[rev-vdW-DF2] Sb_B–H_ad complex in free-standing monolayer h-BN (remark: depends on the cell's size; not checked against measurements): formation energy when neutral (from solid Sb, H2 gas and α-B) = 5.01 eV
[r2SCAN+rVV10] substitutional Mo at the W site in a freestanding 2H-WS2 monolayer under a tensile biaxial strain of 4% (remark: not checked against measurements): formation energy when neutral (from bcc Mo and bcc W) = -0.28 eV
[HSE] single Cr atom adsorbed on suspended single-layer black phosphorus (remark: the same atoms are lower as another defect; a hybrid suits the metal reservoir poorly; not checked against measurements): formation energy when neutral (from bcc Cr) = 1.55 eV
[rev-vdW-DF2] Co on Mo's site beside an adatom of H in free-standing monolayer 2H-MoS2 (remark: a lower bound, as the guest's own compounds aren't counted; not checked against measurements): formation energy when neutral (Mo-rich, with Co from hcp Co and H from H2 gas) = 3.54 eV, formation energy when neutral (S-rich, with Co from hcp Co and H from H2 gas) = 0.86 eV
[HSE] Si substituting for Se in free-standing monolayer 1T-ZrSe2 (remark: depends on the cell's size; a lower bound, as the guest's own compounds aren't counted; not checked against measurements): formation energy when neutral (Zr-rich, with Si from diamond-structure Si) = 2.03 eV, formation energy when neutral (Se-rich, with Si from diamond-structure Si) = 4.38 eV
[HSE] F replacing one S atom in isolated 1L puckered SnS (remark: not checked against measurements): formation energy when neutral (from F2 gas and α-S) = -1.22 eV
[HSE] Al replacing one Ge atom in isolated 1L puckered GeSe (remark: a lower bound, as the guest's own compounds aren't counted; not checked against measurements): formation energy when neutral (Ge-rich, with Al from fcc Al) = -0.60 eV, formation energy when neutral (Se-rich, with Al from fcc Al) = -0.96 eV